Computed values

[transition-state theory on optB88-vdW//r2SCAN+rVV10 (no better than guessing on published processes)] bare Ru(0001) surface versus a methylated amorphous SiO2 surface used to model SiOCH, with 2.8 Si-CH3 and 1.4 OH per nm², initial uptake of tricarbonyl(1,3-cyclohexadiene)ruthenium after the inhibitor 3-hexyne (100 Pa; a layer with a one-molecule gap in each cell wherever it stays), precursor at 10 Pa (remark: r2SCAN+rVV10 missed its lab check on sticking probabilities; first steps on ideal surfaces, not a film's selectivity; one patch of a glass that a learned potential made; the limits are for a further step that takes 1 s or no time; the slab may have a lower form; this approach missed its lab check on selectivity; uptake on Ru(0001) is rough): lower limit of log10 r_uptake(Ru(0001)) − log10 r_uptake(SiOCH) at 150 °C = 4.4, lower limit of log10 r_uptake(Ru(0001)) − log10 r_uptake(SiOCH) at 250 °C = 3.3, lower limit of log10 r_uptake(Ru(0001)) − log10 r_uptake(SiOCH) at 350 °C = 2.7, upper limit of log10 of the uptake rate on Ru(0001) over that on SiOCH at 150 °C = 5.9, upper limit of log10 of the uptake rate on Ru(0001) over that on SiOCH at 250 °C = 5.2, upper limit of log10 of the uptake rate on Ru(0001) over that on SiOCH at 350 °C = 4.1